First-principles data

| Compound | Symmetry | Case | Functional | Remark | Result |
|---|---|---|---|---|---|
| orthorhombic MnFeGe | Pnma | Si on the Ge site, with 12.5% silicon | PBEsol | - | density of states within about 0.4 eV of the Fermi level 0.592 states/eV per atom; spin polarisation near the Fermi level -42.52 %; net spin moment of the cell 38.67 μB; largest spin moment on one atom 2.930 μB |
| orthorhombic GaSF | Pnnm | free-standing 2D crystal, 4-layer | HSE06+D3 | - | theoretical band gap 4.76 eV |
| rhombohedral Cs5CuBi2 | R-3m | (11-20) surface plane, t_film = 12.9 Å | HISS+SOC | - | theoretical band gap 0.32 eV |
| trigonal Cs2TeO3 | P3 | Bi on the Te site, substitution level 1/6 | r2SCAN | - | substitution energy 2.39 eV |
| tetragonal Nb2Cu | P4/nmm | (100) surface plane, t_film = 8.1 Å | N12 | - | density of states within about 0.2 eV of the Fermi level 0.824 states/eV per atom |
| orthorhombic Ca2Pt3CuAs4 | C222 | Pb on the As site (site 2 of 3), substitution level 1/12 | PET-OMAD-S (machine-learned potential) | - | substitution energy 0.91 eV |
| ZrNCl | - | C on the N site in a sheet, substitution level 1/8 | r2SCAN | doubtful: the moment doesn't fit the electron count, so bands are partly filled on this k-mesh | net spin moment of the cell 0.556 μB; largest spin moment on one atom 0.219 μB |
| monoclinic MgAg2SiSSe3 | Cm | Cl on the Se site (site 1 of 2), substitution level 1/12 | HSE06 | - | theoretical widest gap near the Fermi level 1.116 eV; theoretical gap between filled and empty levels 1.116 eV; net spin moment of the cell 1 μB; largest spin moment on one atom 0.254 μB |
| trigonal Nb2W2S7Te | P3m1 | - | GFN1-xTB (tight binding) | - | density of states within about 0.4 eV of the Fermi level 0.584 states/eV per atom |
| monoclinic Zr3Co8Ni | Cm | - | HSE06 | - | density of states within about 0.4 eV of the Fermi level 0.413 states/eV per atom; spin polarisation near the Fermi level 7.72 %; largest spin moment on one atom 1.998 μB |
| cubic AlIn3N4 | Pm-3m | - | RPA@r²SCAN | - | energy of formation -0.10 eV per atom |
| tetragonal SrMgAu5 | I-4m2 | (100) surface plane, t_film = 14.3 Å | vdW-DF-cx | - | theoretical band gap 0.00 eV |
| tetragonal Ag8Ge | I4/mmm | (100) surface plane, t_film = 8.6 Å | r²SCAN+SOC | doubtful: it includes the strain energy of another functional's geometry | surface energy 1.01 J/m² |
| hexagonal Y5Ge3 | P63/mcm | La on the Y site (8-fold site), substitution level 1/20 | r2SCAN | - | density of states within about 0.4 eV of the Fermi level 0.534 states/eV per atom |
| tetragonal Ta3Ru2Al | P4/mmm | - | PBEsol | - | lowest optical phonon at the zone centre (negative if imaginary) 72.68 cm⁻¹ |
| trigonal SnGe5 | P-3m1 | neutral Ge vacancy (site 3 of 5), 36 atoms per supercell | PBEsol | doubtful | density of states within about 0.4 eV of the Fermi level 0.226 states/eV per atom |